We ran r²SCAN+rVV10 on a surface N atom (bonded to 3 H and Al; donating 2 H bonds to N, donating an H bond to O; 0.1 Å below the adsorbate-free surface's top heavy atom) beside reacted hexafluoroacetylacetone (enol) (split into C5HF6O2 (with no bond to the surface) and H (on N)) on AlN(0001), with NH2 on three in four of the top Al atoms and NH3 on the rest (coverage 1.00 per nm²) (remark: the slab has an unscreened polarization field; other products may be lower) and found that its shortest bond length N-H is 1.02 Å, its longest bond length N-H is 1.05 Å, its bond length N-Al is 1.92 Å, its shortest hydrogen-bond length from H to its acceptor (donated to N) is 1.81 Å and its hydrogen-bond length from H to its acceptor (donated to O) is 1.74 Å.